NaTbMgZr2B5 (R-3m) | r2SCAN+rVV10 (remark: 4f levels left out) | calculated band-gap energy: 0.0 eV